First-principles data

At the r²SCAN+U level, triclinic CrMn2Pb2O9 (space group P-1, triclinic) shows a first-neighbor distance r(Cr–O) of 1.62 angstrom, a first-neighbor distance r(Mn–O) of 1.84 angstrom and a first-neighbor distance r(Pb–O) of 2.32 angstrom.
According to r²SCAN, Sr2NiRhSn4 (space group Amm2) has a first-neighbor distance r(Ni–Sn) of 2.68 angstrom, a first-neighbor distance r(Rh–Sn) of 2.72 angstrom, a first-neighbor distance r(Sr–Ni) of 3.23 angstrom and a first-neighbor distance r(Sr–Rh) of 3.24 angstrom.
At the r²SCAN+U level, Co3Rh4O12 (space group Im-3) shows a first-neighbor distance r(Co–O) of 1.84 angstrom and a first-neighbor distance r(Rh–O) of 1.98 angstrom.
According to r²SCAN+rVV10, orthorhombic BiGaBa2Sb (space group Pmmn, orthorhombic) has a first-neighbor distance r(Ga–Sb) of 2.63 angstrom, a first-neighbor distance r(Ga–Bi) of 2.82 angstrom and a first-neighbor distance r(Ba–Sb) of 3.55 angstrom.
At the r²SCAN level, Rh3Zn2Ge (space group Cmmm) shows a first-neighbor distance r(Rh–Ge) of 2.51 angstrom and a first-neighbor distance r(Rh–Zn) of 2.58 angstrom.
According to r²SCAN, monoclinic IrSrBa4 (space group C2/m, monoclinic) has an Ir–Ir nearest-neighbor distance of 2.68 angstrom, a first-neighbor distance r(Ba–Ir) of 2.90 angstrom and a first-neighbor distance r(Ba–Sr) of 4.35 angstrom.
At the r²SCAN level, hexagonal Pd2Rh3La (space group P6/mmm, hexagonal) shows a Rh–Rh nearest-neighbor distance of 2.65 angstrom, a first-neighbor distance r(Rh–Pd) of 2.66 angstrom and a first-neighbor distance r(La–Pd) of 3.06 angstrom.
At the r²SCAN+rVV10 level, PtRhS4 (space group C2/m) shows a first-neighbor distance r(Rh–S) of 2.36 angstrom and a first-neighbor distance r(Pt–S) of 2.38 angstrom.
At the r²SCAN level, orthorhombic ZnFe2Zr2 (space group Immm, orthorhombic) shows a Fe–Fe nearest-neighbor distance of 2.25 angstrom, a first-neighbor distance r(Fe–Zn) of 2.52 angstrom and a first-neighbor distance r(Zr–Fe) of 2.75 angstrom.
At the r²SCAN+rVV10 level, triclinic C4H5O3F3 (space group P-1, triclinic) shows a first-neighbor distance r(H–O) of 0.98 angstrom, a first-neighbor distance r(C–H) of 1.09 angstrom, a first-neighbor distance r(C–O) of 1.22 angstrom and a first-neighbor distance r(C–F) of 1.34 angstrom.
According to r²SCAN+rVV10, triclinic C13H12Br2N2Zn (space group P-1, triclinic) has a first-neighbor distance r(H–C) of 1.08 angstrom, a first-neighbor distance r(N–C) of 1.29 angstrom, a C–C nearest-neighbor distance of 1.38 angstrom, a first-neighbor distance r(N–Zn) of 2.05 angstrom and a first-neighbor distance r(Zn–Br) of 2.35 angstrom.
At the r²SCAN level, monoclinic AlLiSeS (space group Cc, monoclinic) shows a first-neighbor distance r(Al–S) of 2.27 angstrom, a first-neighbor distance r(Al–Se) of 2.39 angstrom and a first-neighbor distance r(Li–S) of 2.45 angstrom.
According to r²SCAN, hexagonal Al2MnSc6 (space group P-62m, hexagonal) has a first-neighbor distance r(Sc–Mn) of 2.78 angstrom and a first-neighbor distance r(Sc–Al) of 3.00 angstrom.
At the r²SCAN+U level, Ba2PuO5(OH) (space group P1) shows a first-neighbor distance r(O–H) of 0.97 angstrom, a first-neighbor distance r(Pu–O) of 1.90 angstrom and a first-neighbor distance r(Ba–O) of 2.61 angstrom.
At the r²SCAN level, rhombohedral Cd2TmSbO6 (space group R3, rhombohedral) shows a first-neighbor distance r(Sb–O) of 1.98 angstrom, a first-neighbor distance r(Tm–O) of 2.18 angstrom and a first-neighbor distance r(Cd–O) of 2.21 angstrom.
At the r²SCAN+rVV10 level, triclinic CuTlRbBr4 (space group P-1, triclinic) shows a first-neighbor distance r(Cu–Br) of 2.34 angstrom, a first-neighbor distance r(Tl–Br) of 3.29 angstrom and a first-neighbor distance r(Rb–Br) of 3.34 angstrom.